a-SiO2 slab with 4.1 surface OH per nm², reaction O-H* + Ru(EtCp)2 → O-Ru(EtCp)* + EtCpH (Ru(EtCp)2 = bis(ethylcyclopentadienyl)ruthenium) at a full inhibitor layer of (3-aminopropyl)triethoxysilane (bound by APTES + H* → SiC7H18NO2* + C2H6O; 1.4 per nm²), less one molecule per cell,, in-plane cell area 1.45 nm², pressure of the gas 10 Pa | transition-state theory on r2SCAN+rVV10 (remark: not checked against measurements; one patch of a glass that a learned potential made; the slab has a lower form; with estimated vibrations) | log10 of net reaction events per site per second at 150 °C, disregarding competing reactions: -18.9 | log10 of net reaction events per site per second at 250 °C, disregarding competing reactions: -15.8 | log10 of net reaction events per site per second at 350 °C, disregarding competing reactions: -13.8
TiN(100) (clean surface), reaction ZrCp(NMe2)3 → Zr(C5H5)(NMe2)2* + NMe2* (ZrCp(NMe2)3 = (cyclopentadienyl)tris(dimethylamido)zirconium), in-plane cell area 1.16 nm², pressure of the gas 10 Pa | transition-state theory on optB88-vdW//r2SCAN+rVV10 (remark: r2SCAN+rVV10 missed its lab check on sticking probabilities; a higher saddle may lie on the way; a structure isn't fully relaxed; crowded by its periodic images; the product can fall back, so it assumes a further step that takes 1 s) | log10 of net reaction events per site per second at 150 °C, disregarding competing reactions: 2.8 | log10 of net reaction events per site per second at 250 °C, disregarding competing reactions: 4.0 | log10 of net reaction events per site per second at 350 °C, disregarding competing reactions: 2.9 | log10 of net reaction events per site per second at 450 °C, disregarding competing reactions: 0.1
a-HfO2 slab with 6.7 surface OH per nm², reaction Hf(NMe2)4 → HfC8H24N4(H)* (in which the surface's O-H bond parts, with what it took from the surface in brackets; Hf(NMe2)4 = tetrakis(dimethylamido)hafnium) at a full inhibitor layer of dichlorodimethylsilane (bound by SiMe2Cl2 + H* → SiC2H6Cl* + HCl; 3.3 per nm²), in-plane cell area 1.19 nm², pressure of the gas 10 Pa | transition-state theory on optB88-vdW//r2SCAN+rVV10 (remark: not checked against measurements; one patch of a glass that a learned potential made; the product can fall back, so it assumes a further step that takes 1 s; with estimated vibrations) | log10 of net reaction events per site per second at 150 °C, disregarding competing reactions: -14.4 | log10 of net reaction events per site per second at 250 °C, disregarding competing reactions: -15.7 | log10 of net reaction events per site per second at 350 °C, disregarding competing reactions: -16.5
clean (0001) facet of Ru, reaction Ru(tmm)(CO)3 → Ru(tmm)(CO)2* + CO* (Ru(tmm)(CO)3 = tricarbonyl(trimethylenemethane)ruthenium) at a full inhibitor layer of 1,3-diisopropylimidazol-2-ylidene (bound by IiPr → C9H15N2* + ½ H2; 1.9 per nm²), in-plane cell area 1.57 nm², pressure of the gas 10 Pa | transition-state theory on rev-vdW-DF2//r2SCAN+rVV10 (remark: not checked against measurements; a higher saddle may lie on the way; a spectator ligand has slipped on or left its metal; from a constrained structure, not a true saddle; the inhibitors move aside, over an unknown barrier; the product can fall back, so it assumes a further step that takes 1 s; with estimated vibrations) | log10 of net reaction events per site per second at 150 °C, disregarding competing reactions: -18.8 | log10 of net reaction events per site per second at 250 °C, disregarding competing reactions: -16.3 | log10 of net reaction events per site per second at 350 °C, disregarding competing reactions: -15.9
clean (110) facet of W, reaction Hf(OtBu)4 → C16H35HfO4* + H* (by C-H scission; Hf(OtBu)4 = tetrakis(tert-butoxo)hafnium) at a full inhibitor layer of butanethiol (bound by BuSH → C4H9S* + ½ H2; 6.1 per nm²), in-plane cell area 1.48 nm², pressure of the gas 10 Pa | transition-state theory on r2SCAN+rVV10 (remark: not checked against measurements; from a constrained structure, not a true saddle; the final products' energy is unknown; with estimated vibrations) | log10 of net reaction events per site per second at 150 °C, disregarding competing reactions: -73.6 | log10 of net reaction events per site per second at 250 °C, disregarding competing reactions: -61.0 | log10 of net reaction events per site per second at 350 °C, disregarding competing reactions: -52.3
amorphous Al2O3 with 7.2 OH per nm², reaction MoCl5 → MoCl4* + Cl* at a full inhibitor layer of FC6H4NH2 (bound by FC6H4NH2 + OH* → C6H5NF* + H2O; 3.6 per nm²), 1.11 nm² cell, gas at 10 Pa | transition-state theory on optB88-vdW//r2SCAN+rVV10 (remark: not checked against measurements; an unconfirmed saddle; one patch of a glass that a learned potential made; the adsorbed precursor is ionized, so this holds only at about one per cell; the product can fall back, so it assumes a further step that takes 1 s; the slab has a lower form; with estimated vibrations) | log10 of net reaction events per site per second at 250 °C, disregarding competing reactions: -15.5 | log10 of net reaction events per site per second at 400 °C, disregarding competing reactions: -15.1 | log10 of net reaction events per site per second at 550 °C, disregarding competing reactions: -14.8
hydroxylated m-ZrO2(-111) slab carrying 4.5 bridging OH per nm², reaction Si(nPr)(OMe)3 → Si(nPr)(OMe)2* + OMe* (with one of the surface's OH pulled off it and onto the Si; Si(nPr)(OMe)3 = trimethoxy(propyl)silane), in-plane cell area 1.33 nm², pressure of the gas 10 Pa | transition-state theory on optB88-vdW//r2SCAN+rVV10 (remark: r2SCAN+rVV10 missed its lab check on sticking probabilities; a higher saddle may lie on the way; includes a rearrangement of the surface; the product can fall back, so it assumes a further step that takes 1 s; with estimated vibrations) | log10 of net reaction events per site per second at 150 °C, disregarding competing reactions: -3.5 | log10 of net reaction events per site per second at 250 °C, disregarding competing reactions: -3.7 | log10 of net reaction events per site per second at 350 °C, disregarding competing reactions: -6.2 | log10 of net reaction events per site per second at 450 °C, disregarding competing reactions: -8.1
a-Si3N4 (F: 4.3 nm⁻², NH: 4.3 nm⁻²), reaction RuCp2 → Ru(C5H5)* + C5H5* (opening one of the surface's Si-N bonds; RuCp2 = bis(cyclopentadienyl)ruthenium), in-plane cell area 1.16 nm², pressure of the gas 10 Pa | transition-state theory on rev-vdW-DF2//r2SCAN+rVV10 (remark: this method missed its lab check on sticking probabilities; a higher saddle may lie on the way; crowded by its periodic images; its edge-sharing tetrahedra may be unusually reactive; one patch of a glass that a learned potential made; the product can fall back, so it assumes a further step that takes 1 s; the saddle covers only part of the step; the slab has a lower form; with estimated vibrations) | log10 of net reaction events per site per second at 150 °C, disregarding competing reactions: -35.9 | log10 of net reaction events per site per second at 250 °C, disregarding competing reactions: -31.5 | log10 of net reaction events per site per second at 350 °C, disregarding competing reactions: -28.4 | log10 of net reaction events per site per second at 450 °C, disregarding competing reactions: -26.2
clean (110) facet of Mo, reaction [C5H14NSi]* + Ta(NtBu)(NMe2)3 → NMe2* + [C5H14NSi]Ta(NtBu)(NMe2)2* (Ta(NtBu)(NMe2)3 = (tert-butylimido)tris(dimethylamido)tantalum) at a full inhibitor layer of (dimethylamino)trimethylsilane (bound by SiMe3(NMe2) → SiC5H14N* + ½ H2; 2.0 per nm²), in-plane cell area 1.54 nm², pressure of the gas 10 Pa | transition-state theory on r2SCAN+rVV10 (remark: not checked against measurements; an unconfirmed saddle; the product can fall back, so it assumes a further step that takes 1 s; with estimated vibrations) | log10 of net reaction events per site per second at 150 °C, disregarding competing reactions: -23.6 | log10 of net reaction events per site per second at 250 °C, disregarding competing reactions: -20.4 | log10 of net reaction events per site per second at 350 °C, disregarding competing reactions: -19.2
clean (111) facet of Cu, reaction Ta(NtBu)(NMe2)3 → Ta(NtBu)(NMe2)2* + NMe2* (Ta(NtBu)(NMe2)3 = (tert-butylimido)tris(dimethylamido)tantalum), in-plane cell area 1.48 nm², pressure of the gas 10 Pa | transition-state theory on r2SCAN+rVV10 (remark: this method missed its lab check on sticking probabilities; the product can fall back, so it assumes a further step that takes 1 s) | log10 of net reaction events per site per second at 150 °C, disregarding competing reactions: 1.8 | log10 of net reaction events per site per second at 250 °C, disregarding competing reactions: 1.7 | log10 of net reaction events per site per second at 350 °C, disregarding competing reactions: -0.8 | log10 of net reaction events per site per second at 450 °C, disregarding competing reactions: -2.8